Calculated properties

When kesterite-type Ag2ZnGeS4 is calculated with r2SCAN+rVV10 (remark: doubtful: it includes the strain energy of another functional's geometry), the ΔE<sub>f</sub> is -0.53 eV/atom. In experiments on Ag2ZnGeS4 (phase not stated), the formation enthalpy is -448.9 kJ/mol (298.15 K, from equilibrium with GeS, Ge and ZnS, extrapolated from about 500 K, EMF of galvanic cells).

We ran SevenNet-l3i5 (machine-learned potential) on Co1 In1 Ir1 Ti1 (space group #216) and found that its ΔE<sub>f</sub> is -0.44 eV/atom.

We ran r2SCAN+D4 on Cs2 I6 Th1 (space group #164) and found that its ΔE<sub>f</sub> is -1.87 eV/atom.

We ran HSE06 on Rh1 Y1 Zr2 (space group #99) (remark: doubtful: it relaxed to a cell whose proportions differ from the given one's by over 8%) and found that its ΔE<sub>f</sub> is -0.46 eV/atom.

When Sr2SiGeO6 (space group P21) is calculated with MS0 (remark: doubtful: it includes the strain energy of another functional's geometry), the ΔE<sub>f</sub> is -2.80 eV/atom.

We ran r2SCAN on Ag3SbTe3 (space group R3c) and found that its ΔE<sub>f</sub> is -0.08 eV/atom.

When Mg2 O4 Si1 (space group #227) is calculated with SCAN+rVV10, the ΔE<sub>f</sub> is -3.16 eV/atom. In the lab, it shows a formation enthalpy of -513.3 kcal/mol (spinel, 298 K).

When B2 Se1 Te1 Zr4 (space group #187) is calculated with TPSS, the ΔE<sub>f</sub> is -1.02 eV/atom.

When rock-salt NaF is calculated with MS2 (remark: doubtful: it includes the strain energy of another functional's geometry), the ΔE<sub>f</sub> is -2.73 eV/atom. Measurements on NaF (Fm-3m) find a formation enthalpy of -573.6 kJ/mol (villiaumite, 298 K).

We ran r2SCAN+rVV10 on Ge1 Ir3 Mn3 Mo3 Si2 (space group #44) (remark: doubtful) and found that its ΔE<sub>f</sub> is -0.41 eV/atom.

We ran PBEsol on Cd3 I3 P1 (space group #6) and found that its ΔE<sub>f</sub> is -0.52 eV/atom.

When Ag1 Ir1 Ti4 (space group #123) is calculated with PBEsol, the ΔE<sub>f</sub> is -0.38 eV/atom.

We ran SevenNet-0 (machine-learned potential) on ordered Ba<sub>0.5</sub>Ca<sub>0.5</sub>Y<sub>2</sub> (space group #123) and found that its ΔE<sub>f</sub> is 0.11 eV/atom.

When C2 N2 S2 Zn1 (space group #14) is calculated with HSE06+D3(BJ), the ΔE<sub>f</sub> is 0.11 eV/atom.

When C3 Ti1 Zr2 (space group #71) is calculated with LDA (remark: doubtful: it includes the strain energy of another functional's geometry), the ΔE<sub>f</sub> is -0.86 eV/atom.

When Br1 Ca4 I1 N2 (space group #166) is calculated with optB88-vdW, the ΔE<sub>f</sub> is -1.65 eV/atom.